First-principles data

HSE06 on r2SCAN geometries run on low-density amorphous InGaZnO4 (4.75 g/cm³), O atom (bonded to 1 In and 2 Zn; 2.53 Å from the defect) at interstitial H (charge +1; as a hydroxyl; nearest metals In at 2.6 Å, In at 2.6 Å, Zn at 3.7 Å, Zn at 3.7 Å and Zn at 3.8 Å) (remark: such values missed their lab check; a learned potential made the glass) finished: quadrupole coupling C_Q of ¹⁷O = 5.04 MHz